DFT results

2H-tungsten(IV) selenide (space group P63/mmc), Mn replacing W (MnW) by r2SCAN+rVV10 → closest manganese–selenium distance, charge state 0 2.43 Å, magnitude of the Mn displacement from its lattice site for defect charge 0 0.08 Å, closest manganese–selenium distance, charge state -1 2.43 Å, magnitude of the Mn displacement from its lattice site for defect charge -1 0.12 Å, closest manganese–selenium distance, charge state -2 2.42 Å, magnitude of the Mn displacement from its lattice site for defect charge -2 0.25 Å